* Ni3Rh2 (No. 71): r²SCAN+rVV10 E_f 0.02 eV atom⁻¹
* Sn2AuPd3Sb6 (No. 148): PET-OMAD-S (machine-learned potential) E_f -0.29 eV atom⁻¹
* Ge2Bi2Se5 (Cm): PBEsol E_f -0.27 eV atom⁻¹
* Nb2WMo4 (Fmm2): PET-OMAD-S (machine-learned potential) E_f -0.03 eV atom⁻¹
* CrTl2AgCl6 (No. 12): PET-OMat-S (machine-learned potential) E_f -1.13 eV atom⁻¹
* Al6NAsSb4 (No. 5): LDA E_f -0.30 eV atom⁻¹
* La3RhPt2In3 (P-62m): HSE06 (remark: doubtful: it includes the strain energy of another functional's geometry) E_f -1.06 eV atom⁻¹
* CdSc2S4 (No. 227): r²SCAN E_f -1.83 eV atom⁻¹
* Ir10Ta3Hf3 (No. 10): LAK (remark: doubtful: it includes the strain energy of another functional's geometry) E_f -0.86 eV atom⁻¹
* InPd2BaGe (No. 129): PBEsol E_f -0.67 eV atom⁻¹
* InCuY (No. 189): AM05 (remark: doubtful: it includes the strain energy of another functional's geometry) E_f -0.45 eV atom⁻¹
* Sn2Ag5Pd (No. 156): PBEsol E_f 0.01 eV atom⁻¹
* Cd3Zn3Hg6Se4Te8 (No. 5): r²SCAN E_f -0.42 eV atom⁻¹
* Zr3Ag5 (P4/mmm): HSE06 (remark: doubtful: it includes the strain energy of another functional's geometry) E_f -0.01 eV atom⁻¹
* NbCs2ClI5 (No. 107): PBEsol E_f -1.26 eV atom⁻¹
* ordered Hf0.6Zr0.4S1.2Te0.8 (No. 8): MACE-MPA-0 (machine-learned potential) (remark: doubtful: it includes the strain energy of another functional's geometry) E_f -1.26 eV atom⁻¹